Computed values

Task: estimate the PBEsol result for a neutral Te interstitial in wurtzite zinc telluride [P63mc] (simulation box of 36 atoms).
Answer: largest shift of a host atom 1.486 Å

Task: estimate the r2SCAN result for a neutral Cl interstitial in Ca3AsCl3 [Pm-3m] (simulation box of 28 atoms).
Answer: largest shift of a host atom 0.796 Å

Q: What does PBE give for a neutral F interstitial defect in InGaO3 [P63/mmc] (simulation box of 30 atoms)?
A: The largest shift of a host atom is 1.649 Å.

Task: estimate the PBE result for a neutral O interstitial defect in hP12-tungsten diboride (simulation box of 48 atoms).
Answer: largest shift of a host atom 0.340 Å

Task: estimate the r2SCAN result for a neutral O vacancy (next to 1 Hf and 1 Zr) in Hf3ZrO8 [I-42m] (simulation box of 24 atoms).
Answer: largest shift of a host atom 0.237 Å

Task: estimate the PBEsol result for a neutral Si interstitial in GeSi15 [P3m1] (48-atom cell).
Answer: largest shift of a host atom 0.165 Å

Q: What does r2SCAN give for a neutral Zr interstitial in zinc-blende zirconium(IV) carbide [F-43m] (simulation box of 32 atoms)?
A: The largest shift of a host atom is 0.415 Å.

Q: What does r2SCAN give for a neutral Be interstitial in CdBe3S3Se [P3m1] (simulation box of 32 atoms)?
A: The largest shift of a host atom is 0.289 Å.

Task: estimate the PBE result for a neutral F interstitial defect in La2Ti2O7 (lanthanum dititanate) [Cmc21] (simulation box of 44 atoms).
Answer: largest shift of a host atom 0.870 Å

Task: estimate the rVV10 result for a neutral H interstitial defect in graphite (carbon) [P63/mmc] (simulation box of 48 atoms).
Answer: largest shift of a host atom 0.282 Å

Task: estimate the PBE result for a neutral Li interstitial in rutile SnO2 [P42/mnm] (24-atom cell).
Answer: largest shift of a host atom 0.121 Å

Q: What does PBEsol give for a neutral Au vacancy (3-fold site) in Au2PbP2 [Cmcm] (simulation box of 30 atoms)?
A: The largest shift of a host atom is 1.038 Å.

Q: What does PBEsol give for a neutral H interstitial defect in SiGe [Cm] (simulation box of 32 atoms)?
A: The largest shift of a host atom is 0.495 Å.

Task: estimate the PBE result for a neutral O interstitial in Ge5SiN8 [F-43m] (28-atom cell).
Answer: largest shift of a host atom 0.462 Å

Task: estimate the PBEsol result for a neutral F interstitial defect in ScInNb2O8 [P2] (simulation box of 24 atoms).
Answer: largest shift of a host atom 1.044 Å

Q: What does PBE give for a neutral Si interstitial in alpha-trisilicon tetranitride (simulation box of 28 atoms)?
A: The largest shift of a host atom is 0.285 Å.

Task: estimate the PBEsol result for a neutral Ge vacancy (site 5 of 6) in Ge3C [P3m1] (simulation box of 32 atoms).
Answer: largest shift of a host atom 0.486 Å

Q: What does PBEsol give for a neutral P interstitial in GaP (gallium monophosphide) [C2/m] (36-atom supercell at -1% (11-20) epitaxial strain)?
A: The largest shift of a host atom is 1.261 Å.

Q: What does PBEsol give for a neutral O vacancy (site 2 of 4) in HfZr3O8 [P-4m2] (simulation box of 48 atoms)?
A: The largest shift of a host atom is 0.192 Å.

Q: What does PBE give for a neutral O interstitial defect in In2GaAlP4 [P-42m] (simulation box of 32 atoms)?
A: The largest shift of a host atom is 0.517 Å.

Q: What does PBEsol give for a neutral Ru interstitial in hcp elemental ruthenium (simulation box of 36 atoms)?
A: The largest shift of a host atom is 0.768 Å.

Task: estimate the PBEsol result for a neutral N interstitial in rock-salt hafnium(III) nitride [Fm-3m] (simulation box of 32 atoms).
Answer: largest shift of a host atom 0.311 Å

Q: What does PBE give for a neutral Ta interstitial in KTaO3 (potassium metatantalate) [Pm-3m] (simulation box of 40 atoms)?
A: The largest shift of a host atom is 0.619 Å.

Task: estimate the PBE result for a neutral In interstitial in α′-Ag3In [Pm-3m] (32-atom cell).
Answer: largest shift of a host atom 0.558 Å

Task: estimate the PBE result for a neutral Be interstitial in LaBeSbO [P4/nmm] (simulation box of 32 atoms).
Answer: largest shift of a host atom 1.050 Å

Task: estimate the PBEsol result for a neutral In interstitial in ZB indium monophosphide (simulation box of 32 atoms).
Answer: largest shift of a host atom 0.133 Å

Q: What does r2SCAN give for a neutral O vacancy (site 3 of 3) in low-temperature lithium orthoarsenate (simulation box of 32 atoms)?
A: The largest shift of a host atom is 0.305 Å.

Q: What does PBEsol give for a neutral B interstitial in Al5BN6 [R3] (simulation box of 48 atoms)?
A: The largest shift of a host atom is 0.816 Å.

Task: estimate the PBE+D3(BJ) result for a neutral O interstitial defect in trigonal tellurium [P3221] (27-atom supercell at +1% (0001) epitaxial strain).
Answer: largest shift of a host atom 0.426 Å

Q: What does LDA give for a neutral As vacancy (next to 1 B) in AlBAs2 [R3m] (28-atom cell)?
A: The largest shift of a host atom is 0.472 Å.

Q: What does PBE+D3(BJ) give for a neutral Se interstitial in HfZrS3Se [P3m1] (simulation box of 24 atoms)?
A: The largest shift of a host atom is 1.303 Å.

Q: What does PBE give for a neutral Si interstitial in SnSi7C8 [Pm] (simulation box of 32 atoms)?
A: The largest shift of a host atom is 0.653 Å.